DFT results

- a-InGaZnO4 at a low density of 5.24 g/cm³, Ga atom (bonded to 4 O; 2.70 Å from the defect) at interstitial H (charge +1; as a hydroxyl; nearest metals Ga at 2.4 Å, Zn at 2.5 Å, Ga at 2.7 Å, Ga at 3.4 Å and Zn at 3.5 Å): LAK on r2SCAN geometries (remark: such values missed their lab check; a learned potential made the glass) quadrupole coupling C_Q of ⁷¹Ga -26.7 MHz